Computed values

oxygen-deficient antipolar Pbca Hf0.5Zr0.5O2 with cation fractions of 6.25% Y and 6.25% Ga compensated by vacancies at 3.12% of the oxygen positions, 0 GPa, Hf14Zr14Y2Ga2O62 quasirandom supercell, single configuration by HSE06 on r²SCAN+rVV10 geometries (remark: not checked against measurements) → energy relative to the polar Pca21 phase 8.3 meV per formula unit
ZrO2, tetragonal, S.G. P42/nmc, cation sites 3.12% Ga and 3.12% Ta, 0 GPa, Zr30GaTaO64 quasirandom supercell, single configuration by DFT-LDA (remark: the same calculation in r2SCAN+rVV10 missed its lab check) → energy relative to the polar Pca21 phase -2.0 meV per formula unit